Relaxed structures from a DFT study of Mg on In's site at the In core of the 30° Shockley partial in InP (F-43m)

They can include metastable forms and reference structures, such as a clean host or a free molecule. Learned potentials proposed many of the starting structures, and made any amorphous part.

The defect in the dipole's cell (In287MgP288, charge +1), relaxed in r2SCAN:
576
Lattice="22.3452 -20.4671 0.9988 21.172 20.4671 -0.9253 0 0 16.707" pbc="T T T"
P 13.005 9.788 -0.402
P 27.512 9.78 -0.254
In 15.433 10.629 -0.274
In 29.908 10.642 -0.338
P 15.463 13.193 -0.254
P 17.893 6.39 -0.223
P 25.143 6.376 -0.186
In 20.311 7.23 -0.186
In 27.546 7.227 -0.248
P 20.283 9.785 -0.207
In 22.695 10.631 -0.202
P 22.697 13.187 -0.168
In 17.887 14.043 -0.176
In 25.103 14.038 -0.201
P 22.811 2.969 -0.097
In 17.967 3.839 -0.149
In 25.214 3.821 -0.12
P 17.958 16.603 -0.085
P 25.128 16.593 -0.121
In 20.384 17.47 -0.064
In 15.859 0.444 0.039
In 22.949 0.417 0.043
P 13.522 -0.478 0.141
In 20.705 -2.98 0.177
In 13.548 -3.033 0.293
In 28.003 -2.988 0.253
P 30.529 -7.231 0.399
P 32.981 -3.741 0.389
In 11.176 -6.564 0.481
In 32.946 -6.325 0.492
P 11.226 -4.049 0.492
P 8.737 -7.284 0.619
In 6.345 -3.005 0.734
In 35.444 -2.966 0.81
P 6.391 -0.442 0.869
In 4.057 0.47 0.987
P 35.702 -0.438 1.149
P 42.952 -0.438 1.096
In 40.557 0.426 1.161
P 4.406 3.004 1.239
In 6.859 3.833 1.302
P 6.92 6.389 1.421
Mg 33.549 0.664 1.509
In 35.945 3.929 1.473
P 35.983 6.468 1.539
P 9.974 -0.636 1.629
In 9.359 7.202 1.62
P 11.892 2.922 1.719
P 33.571 3.107 1.697
In 31.15 7.287 1.714
P 31.133 9.832 1.735
In 11.793 10.665 1.669
In 14.302 3.827 1.848
P 14.244 6.384 1.768
P 28.762 6.399 1.837
P 16.652 9.788 1.825
In 26.309 10.63 1.841
In 28.808 3.845 1.884
P 21.523 6.379 1.91
In 16.668 7.229 1.856
In 23.933 7.227 1.9
P 23.902 9.782 1.884
In 19.073 10.632 1.881
P 19.091 13.191 1.913
P 26.304 13.185 1.873
In 21.506 14.045 1.931
P 19.183 2.978 1.961
P 26.424 2.969 1.974
In 21.594 3.825 1.979
P 21.565 16.603 2.018
In 23.977 17.469 1.994
P 24.188 -0.439 2.131
P 31.431 -0.408 2.14
In 12.243 0.411 2.143
In 19.348 0.429 2.142
In 26.587 0.417 2.107
In 21.942 -16.615 2.239
P 16.948 -0.425 2.189
P 19.534 -17.481 2.28
P 22.007 -14.058 2.328
In 24.424 -13.208 2.337
In 21.998 -6.387 2.342
P 21.933 -3.832 2.269
In 17.102 -2.978 2.301
In 24.346 -2.991 2.281
In 17.217 -13.174 2.382
P 17.207 -10.624 2.419
P 24.446 -10.648 2.371
In 19.616 -9.783 2.371
In 26.867 -9.806 2.419
P 19.587 -7.229 2.357
P 26.86 -7.245 2.391
In 14.752 -6.4 2.445
P 14.709 -3.844 2.408
P 29.246 -3.837 2.371
In 31.66 -2.94 2.414
In 29.282 -6.398 2.467
In 9.961 -3.101 2.474
P 31.725 -10.689 2.566
In 12.375 -9.813 2.561
P 12.357 -7.265 2.606
P 34.159 -7.225 2.606
In 7.531 -6.434 2.714
In 36.593 -6.409 2.824
P 7.558 -3.883 2.772
In 7.823 0.431 2.799
P 36.648 -3.844 2.909
In 39.09 -3.001 3.002
P 2.972 -0.438 3.095
P 39.298 -0.442 3.22
In 0.585 0.437 3.151
In 36.918 0.457 3.231
P 8.135 2.93 3.375
P 37.104 3.005 3.538
In 34.775 7.271 3.647
In 10.593 3.724 3.747
P 10.584 6.308 3.731
In 32.347 3.942 3.752
P 32.356 6.476 3.797
In 13.001 7.211 3.838
P 13.005 9.785 3.777
In 29.923 10.663 3.83
In 27.548 7.244 3.925
P 27.522 9.798 3.921
In 15.429 10.635 3.903
P 15.454 13.201 3.924
P 15.527 2.972 3.974
P 30.001 3.002 3.989
In 17.953 3.819 4.034
P 17.887 6.376 3.956
P 25.148 6.383 3.987
In 20.306 7.224 3.993
P 20.285 9.782 3.97
In 22.699 10.634 3.976
P 22.714 13.194 4.008
In 17.88 14.043 4
In 25.123 14.053 3.975
In 30.132 0.454 4.132
P 22.813 2.972 4.075
In 25.21 3.829 4.051
P 17.941 16.603 4.089
P 25.19 16.614 4.054
In 20.364 17.465 4.112
P 20.583 -0.436 4.216
P 27.767 -0.448 4.232
In 15.661 0.427 4.24
In 22.975 0.421 4.203
P 23.131 -17.473 4.326
In 25.553 -16.611 4.335
In 18.34 -16.61 4.376
P 25.627 -14.055 4.431
In 20.803 -13.2 4.422
P 23.21 -7.238 4.438
In 18.377 -6.392 4.448
P 18.318 -3.838 4.382
P 25.572 -3.841 4.39
In 20.72 -2.988 4.352
In 27.992 -2.999 4.431
P 13.222 -0.434 4.369
P 18.392 -14.052 4.462
In 28.052 -13.212 4.501
P 28.087 -10.65 4.52
P 20.815 -10.641 4.459
In 16.001 -9.796 4.519
In 23.23 -9.796 4.456
P 15.974 -7.245 4.516
In 25.63 -6.4 4.468
In 13.476 -2.984 4.474
P 13.599 -10.655 4.616
In 30.515 -9.807 4.635
P 30.524 -7.233 4.578
P 32.961 -3.758 4.564
In 11.113 -6.355 4.667
In 32.945 -6.346 4.671
P 11.057 -3.765 4.685
P 8.732 -7.253 4.793
In 6.434 -2.998 4.903
In 35.41 -2.997 4.991
P 6.737 -0.439 4.993
In 4.292 0.428 5.129
P 35.695 -0.432 5.344
P 42.862 -0.44 5.271
In 40.475 0.438 5.331
P 4.446 2.982 5.406
In 6.884 3.816 5.46
P 6.932 6.378 5.584
In 35.979 3.914 5.658
P 35.971 6.454 5.731
In 9.364 7.202 5.789
In 11.795 10.665 5.846
In 33.524 0.676 5.851
P 11.842 2.888 5.926
P 33.55 3.162 5.874
P 14.23 6.36 5.949
In 31.137 7.295 5.891
P 31.129 9.837 5.906
In 14.274 3.796 6.037
P 28.751 6.405 6.013
In 16.657 7.217 6.031
P 16.648 9.779 5.997
In 26.307 10.624 6.018
P 19.191 2.976 6.135
P 26.406 2.971 6.149
In 28.786 3.855 6.068
P 21.526 6.377 6.085
In 23.935 7.223 6.077
P 23.901 9.778 6.061
In 19.07 10.628 6.054
P 19.092 13.188 6.082
P 26.298 13.177 6.056
In 21.508 14.045 6.1
In 23.983 17.479 6.149
In 21.601 3.823 6.156
P 21.572 16.604 6.18
P 16.97 -0.435 6.286
P 24.151 -0.446 6.315
P 31.353 -0.443 6.277
In 19.364 0.426 6.278
In 26.536 0.42 6.292
In 21.926 -16.612 6.418
P 19.512 -17.476 6.458
P 21.999 -14.055 6.506
In 24.414 -13.199 6.516
P 24.443 -10.642 6.548
P 19.58 -7.234 6.542
In 21.992 -6.393 6.523
P 14.709 -3.854 6.534
P 21.925 -3.838 6.455
In 17.102 -2.986 6.457
In 24.337 -2.997 6.462
In 17.209 -13.181 6.564
P 17.201 -10.631 6.605
In 19.611 -9.789 6.553
In 26.866 -9.803 6.6
P 26.859 -7.242 6.569
In 14.757 -6.408 6.602
In 29.282 -6.397 6.649
P 29.244 -3.829 6.553
In 31.677 -2.993 6.62
In 12.105 0.404 6.565
P 31.728 -10.689 6.741
In 12.374 -9.82 6.696
P 12.359 -7.273 6.694
P 34.158 -7.225 6.788
In 7.526 -6.449 6.903
In 9.927 -3.1 6.915
In 36.588 -6.394 7.004
P 7.528 -3.903 6.994
P 36.631 -3.824 7.097
In 39.082 -3.002 7.181
P 2.995 -0.425 7.178
In 7.684 0.448 7.226
In 0.599 0.438 7.258
P 39.267 -0.441 7.407
In 36.888 0.463 7.525
P 8.092 2.967 7.577
P 9.933 -0.627 7.74
P 37.091 3.011 7.743
In 34.764 7.295 7.838
In 10.562 3.744 7.943
P 10.575 6.323 7.91
In 32.325 3.947 8
P 32.348 6.484 7.966
In 12.997 7.215 8.015
P 13.005 9.789 7.954
In 29.908 10.641 8.009
P 15.557 2.977 8.147
P 17.895 6.388 8.13
In 27.543 7.228 8.114
P 20.284 9.784 8.146
P 27.512 9.781 8.101
In 15.432 10.635 8.075
P 15.461 13.201 8.091
P 29.98 3.004 8.156
In 17.97 3.837 8.206
In 25.211 3.821 8.241
P 25.142 6.375 8.169
In 20.313 7.228 8.168
In 22.697 10.629 8.153
P 22.698 13.186 8.185
In 17.889 14.044 8.171
In 25.104 14.037 8.152
P 25.129 16.592 8.231
In 30.105 0.463 8.329
P 22.81 2.967 8.259
P 17.959 16.604 8.254
In 20.385 17.472 8.281
P 20.54 -0.431 8.403
P 27.742 -0.449 8.383
In 15.862 0.443 8.393
In 22.944 0.414 8.395
P 23.137 -17.475 8.489
In 25.561 -16.614 8.492
In 20.702 -2.983 8.53
P 13.524 -0.478 8.495
In 18.331 -16.611 8.562
P 18.389 -14.054 8.643
P 25.63 -14.058 8.596
In 20.799 -13.202 8.602
P 20.815 -10.645 8.636
In 23.229 -9.799 8.636
P 23.21 -7.242 8.616
In 18.363 -6.386 8.628
In 25.628 -6.402 8.646
P 18.295 -3.83 8.561
P 25.568 -3.845 8.566
In 13.549 -3.033 8.647
In 27.984 -2.995 8.616
In 28.059 -13.225 8.667
P 28.089 -10.66 8.694
In 15.986 -9.787 8.7
P 15.955 -7.233 8.697
P 13.574 -10.621 8.794
In 30.515 -9.811 8.811
P 30.524 -7.236 8.757
In 11.176 -6.566 8.835
P 11.226 -4.05 8.846
P 32.975 -3.76 8.76
In 32.946 -6.345 8.854
P 8.737 -7.284 8.97
In 6.346 -3.005 9.087
In 35.417 -2.928 9.189
P 6.393 -0.442 9.219
In 4.059 0.47 9.334
P 42.936 -0.434 9.427
In 40.539 0.43 9.481
P 35.588 -0.382 9.566
P 4.408 3.004 9.591
In 6.86 3.833 9.656
P 6.921 6.389 9.774
In 35.921 3.899 9.86
P 35.969 6.445 9.904
P 9.975 -0.636 9.983
In 9.36 7.203 9.974
In 11.794 10.665 10.026
P 11.893 2.922 10.073
P 33.517 3.131 10.051
P 14.244 6.383 10.122
In 31.139 7.299 10.071
P 31.129 9.841 10.086
In 14.303 3.826 10.202
P 28.76 6.391 10.195
In 16.668 7.23 10.207
P 16.652 9.788 10.173
P 23.903 9.781 10.239
In 19.073 10.633 10.232
In 26.309 10.63 10.198
P 26.303 13.185 10.227
P 19.186 2.977 10.316
P 26.425 2.968 10.334
In 21.597 3.823 10.338
In 28.816 3.834 10.281
P 21.525 6.378 10.265
In 23.935 7.225 10.258
P 19.091 13.192 10.262
In 21.505 14.046 10.281
In 23.976 17.47 10.344
P 31.256 -0.456 10.398
P 21.564 16.604 10.366
P 16.951 -0.424 10.544
P 24.171 -0.444 10.489
In 12.244 0.411 10.497
In 19.353 0.428 10.499
In 26.564 0.416 10.476
P 19.523 -17.481 10.63
In 21.934 -16.617 10.588
P 21.926 -3.837 10.624
In 24.338 -2.995 10.639
P 22.003 -14.06 10.68
In 17.202 -13.185 10.743
In 24.42 -13.211 10.691
P 24.442 -10.652 10.725
In 19.61 -9.79 10.726
P 26.853 -7.251 10.746
P 19.582 -7.235 10.711
In 21.993 -6.392 10.697
P 29.227 -3.846 10.731
In 17.103 -2.978 10.655
In 33.5 0.666 10.698
P 17.201 -10.633 10.774
In 26.863 -9.811 10.774
In 14.752 -6.4 10.799
In 29.274 -6.406 10.826
P 14.709 -3.844 10.761
In 9.961 -3.101 10.828
In 31.643 -2.963 10.778
P 31.726 -10.688 10.921
In 12.375 -9.813 10.918
P 12.357 -7.264 10.96
P 34.163 -7.225 10.967
In 7.531 -6.435 11.066
P 7.558 -3.884 11.126
In 36.597 -6.401 11.172
In 7.821 0.43 11.153
P 36.659 -3.838 11.252
In 39.106 -3.008 11.352
P 2.971 -0.437 11.438
In 0.584 0.438 11.485
P 39.362 -0.456 11.557
In 36.975 0.385 11.642
P 8.134 2.929 11.728
P 37.098 2.964 11.902
In 34.776 7.277 12.013
In 10.592 3.724 12.1
P 10.584 6.308 12.084
P 13.005 9.784 12.132
In 32.382 3.992 12.181
P 32.348 6.518 12.154
In 13 7.21 12.192
In 29.922 10.665 12.187
P 15.527 2.972 12.328
P 30.042 2.97 12.347
P 17.887 6.378 12.309
P 25.151 6.38 12.345
In 20.306 7.226 12.346
In 27.554 7.239 12.287
P 20.284 9.784 12.323
P 27.523 9.794 12.277
In 15.431 10.632 12.252
In 22.698 10.636 12.329
P 15.457 13.195 12.268
In 25.121 14.055 12.329
P 22.819 2.971 12.434
In 17.953 3.82 12.387
In 25.22 3.825 12.417
P 22.712 13.196 12.361
In 17.882 14.039 12.353
P 17.948 16.597 12.442
P 25.186 16.617 12.407
In 30.136 0.396 12.543
In 20.368 17.464 12.464
P 27.748 -0.452 12.591
P 20.588 -0.434 12.576
In 15.663 0.427 12.594
In 22.982 0.421 12.573
P 23.13 -17.472 12.673
In 18.318 -16.62 12.729
In 25.551 -16.611 12.685
P 18.319 -3.837 12.737
P 25.565 -3.846 12.745
In 20.721 -2.987 12.708
P 13.223 -0.433 12.723
P 18.39 -14.06 12.816
P 25.628 -14.055 12.783
In 20.799 -13.204 12.775
P 20.813 -10.645 12.812
In 23.227 -9.799 12.81
P 23.207 -7.241 12.792
In 18.379 -6.39 12.803
In 25.626 -6.403 12.823
In 13.476 -2.983 12.828
In 27.982 -2.998 12.796
In 28.053 -13.21 12.854
P 28.09 -10.648 12.873
In 16.003 -9.793 12.875
P 15.976 -7.243 12.87
P 30.533 -7.226 12.931
P 32.989 -3.73 12.914
P 13.603 -10.65 12.971
In 30.518 -9.801 12.989
In 11.113 -6.354 13.021
In 32.951 -6.318 13.024
P 11.057 -3.764 13.039
P 8.731 -7.251 13.147
In 6.431 -2.998 13.256
P 6.731 -0.438 13.346
In 35.461 -2.972 13.353
In 4.284 0.429 13.481
In 33.609 0.66 13.508
P 42.897 -0.444 13.618
In 40.518 0.436 13.677
P 35.861 -0.47 13.782
P 4.442 2.983 13.757
In 6.882 3.816 13.813
P 6.932 6.378 13.937
In 35.962 3.9 14.017
P 35.983 6.448 14.084
In 9.363 7.203 14.142
P 33.574 3.113 14.239
In 11.793 10.671 14.198
P 11.841 2.887 14.28
P 14.23 6.36 14.303
In 31.136 7.306 14.256
P 31.128 9.847 14.265
In 14.273 3.796 14.39
In 28.827 3.829 14.42
P 21.526 6.379 14.439
P 28.76 6.389 14.369
In 16.656 7.218 14.383
In 23.936 7.224 14.43
P 16.647 9.779 14.35
P 23.901 9.779 14.414
In 19.069 10.629 14.409
In 26.307 10.625 14.371
P 19.09 13.189 14.439
P 26.297 13.179 14.409
P 19.191 2.978 14.489
P 26.43 2.971 14.51
In 21.601 3.825 14.51
In 21.506 14.046 14.455
P 21.569 16.605 14.537
In 23.98 17.48 14.505
P 16.971 -0.433 14.641
P 31.503 -0.367 14.627
In 19.365 0.428 14.634
P 24.173 -0.44 14.683
In 26.568 0.419 14.671
P 19.518 -17.475 14.804
In 21.928 -16.611 14.767
P 21.929 -3.835 14.81
In 17.102 -2.985 14.811
In 24.341 -2.993 14.819
P 22.003 -14.054 14.857
In 17.212 -13.181 14.918
In 24.418 -13.196 14.868
P 24.447 -10.639 14.901
In 19.614 -9.786 14.907
P 19.583 -7.231 14.896
P 26.868 -7.235 14.921
In 21.995 -6.39 14.878
P 14.71 -3.852 14.887
P 29.267 -3.815 14.9
In 31.69 -2.907 14.947
In 12.103 0.404 14.918
P 17.206 -10.629 14.959
In 12.374 -9.815 15.049
In 26.87 -9.797 14.953
P 12.359 -7.269 15.047
In 14.758 -6.406 14.956
In 29.291 -6.38 14.998
P 31.728 -10.688 15.094
P 34.159 -7.22 15.139
In 7.525 -6.449 15.258
P 7.526 -3.903 15.347
In 9.925 -3.1 15.268
In 36.598 -6.418 15.357
P 36.662 -3.862 15.444
In 39.099 -3.002 15.538
P 2.997 -0.425 15.537
In 0.6 0.438 15.621
In 7.679 0.447 15.579
P 39.374 -0.453 15.77
In 37.007 0.442 15.874
P 8.089 2.966 15.93
P 9.931 -0.627 16.093
P 37.121 3.002 16.089
In 34.767 7.302 16.178
In 10.56 3.744 16.296
In 32.383 3.939 16.341
P 10.574 6.322 16.263
P 32.358 6.481 16.318
In 12.996 7.215 16.368
P 15.555 2.977 16.5
P 30.026 2.995 16.519
In 30.222 0.441 16.707
P 23.136 -17.473 16.842
In 25.561 -16.614 16.845
P 20.543 -0.428 16.758
P 27.825 -0.436 16.75
In 18.344 -16.609 16.914
P 25.631 -14.056 16.949
P 18.297 -3.827 16.915
P 25.583 -3.836 16.918
P 18.402 -14.051 16.994
In 20.809 -13.198 16.954
In 28.06 -13.223 17.021
P 28.091 -10.656 17.047
P 20.822 -10.64 16.99
In 23.235 -9.793 16.989
P 23.218 -7.236 16.969
In 18.366 -6.383 16.981
In 25.637 -6.394 16.997
P 13.577 -10.613 17.145
In 15.989 -9.783 17.051
P 15.957 -7.229 17.05
In 30.517 -9.806 17.163
